HSE06 (partly with r2SCAN force constants) + T-matrix and Boltzmann transport gives the point defect O_C in diamond (C) (neutral, 2 unpaired electrons, 1e20 defects/cm³) (remark: the same calculation in r2SCAN missed its lab check; leaves out scattering by the defect's spin or reorientation; from a small supercell, whose images affect the defect strongly) a phonon thermal conductivity at 300 K with mean free paths limited to 20 nm by boundary scattering of 64.3 W m-1 K-1, a phonon thermal conductivity at 300 K with mean free paths limited to 100 nm by boundary scattering of 176 W m-1 K-1 and a phonon thermal conductivity at 300 K with mean free paths limited to 1000 nm by boundary scattering of 388 W m-1 K-1.

PBEsol (partly with r2SCAN force constants) + T-matrix and Boltzmann transport gives the point defect Ge_P in zinc-blende InP (charge -1, no free-carrier scattering, 1e20 defects/cm³) (remark: the same calculation in r2SCAN missed its lab check on dopants that give free carriers) a lattice thermal conductivity κL at 300 K in the mass-only approximation for defect scattering of 40.0 W m-1 K-1.

PBEsol (partly with r2SCAN force constants) + T-matrix and Boltzmann transport gives the point defect Zr_C in 4H-SiC (4H polytype, quasi-cubic (k) C site, charge +2, Zr relaxed off the site, no free-carrier scattering, 1e20 defects/cm³, averaged over directions) (remark: the same calculation in r2SCAN missed its lab check on dopants that give free carriers; the defect's scattering is probably a little low; from a small supercell, whose images affect the defect strongly) a phonon thermal conductivity at 300 K with mean free paths limited to 20 nm by boundary scattering of 19.4 W m-1 K-1, a phonon thermal conductivity at 300 K with mean free paths limited to 100 nm by boundary scattering of 34.0 W m-1 K-1 and a phonon thermal conductivity at 300 K with mean free paths limited to 1000 nm by boundary scattering of 50.5 W m-1 K-1.

PBEsol (partly with r2SCAN force constants) + T-matrix and Boltzmann transport predicts that Ru on Al's site in wurtzite AlN (space group P63mc) (charge +1, no free-carrier scattering, 1e20 defects/cm³) (remark: the same calculation in r2SCAN missed its lab check on dopants that give free carriers; the defect's scattering is probably a little low; from a small supercell, whose images affect the defect strongly) has a lattice thermal conductivity perpendicular to the c axis at 300 K of 118 W m-1 K-1 and a phonon thermal conductivity parallel to the c-axis at T = 300 K of 115 W m-1 K-1.

HSE06 (partly with r2SCAN force constants) + T-matrix and Boltzmann transport predicts that the point defect O_i in zinc-blende AlAs (charge -2, no free-carrier scattering, 1e20 defects/cm³) (remark: the same calculation in r2SCAN missed its lab check on dopants that give free carriers; the defect's scattering is probably a little low) has a κL (300 K, massless defect, IFC perturbation only) of 34.9 W m-1 K-1.

PBEsol (partly with r2SCAN force constants) + T-matrix and Boltzmann transport predicts that the point defect Zr_In in bixbyite In2O3 (space group Ia-3, no. 206) (C2-symmetric In site, charge +1, no free-carrier scattering, 1e20 defects/cm³) (remark: the same calculation in r2SCAN missed its lab check on dopants that give free carriers; the defect's scattering is probably a little low) has a lattice thermal conductivity at 300 K with defect scattering from force-constant changes only of 12.5 W m-1 K-1.

r2SCAN + T-matrix and Boltzmann transport gives the point defect F_O in Mg1 O1 (space group Fm-3m, no. 225) (charge +1, no free-carrier scattering) (remark: this method missed its lab check on dopants that give free carriers; the defect's scattering is probably a little low) a κ_lat(300 K) at a defect concentration of 1×10¹⁷ cm⁻³ of 53.8 W m-1 K-1, a lattice thermal conductivity at 300 K for a defect concentration of 1 × 10¹⁸ cm⁻³ of 53.7 W m-1 K-1, a κ_lat(300 K) at a defect concentration of 1×10¹⁹ cm⁻³ of 53.2 W m-1 K-1, a phonon thermal conductivity at 300 K and a defect density of 1 × 10²⁰ cm⁻³ of 49.2 W m-1 K-1 and a kL (300 K, defect conc. 1e21 cm⁻³) of 34.9 W m-1 K-1.

HSE06 (partly with r2SCAN force constants) + T-matrix and Boltzmann transport gives vanadium on the gallium site in Ga1 In1 O4 Zn1 (space group R3m, no. 160) (ordered model, charge +2, no free-carrier scattering, 1e20 defects/cm³, averaged over directions) (remark: the same calculation in r2SCAN missed its lab check on dopants that give free carriers; the defect's scattering is probably a little low; the real, disordered material conducts heat much less well) a phonon thermal conductivity at 300 K with mean free paths limited to 20 nm by boundary scattering of 5.24 W m-1 K-1, a phonon thermal conductivity at 300 K with mean free paths limited to 100 nm by boundary scattering of 9.36 W m-1 K-1 and a phonon thermal conductivity at 300 K with mean free paths limited to 1000 nm by boundary scattering of 16.0 W m-1 K-1.